zhangpeishanite (BaClF)
functional: HSE06
calculated minimum direct band gap: 6.80 eV

mercury zinc sulfide (HgZn2S3) [Fdd2, No. 43]
functional: HSE06
calculated minimum direct band gap: 2.15 eV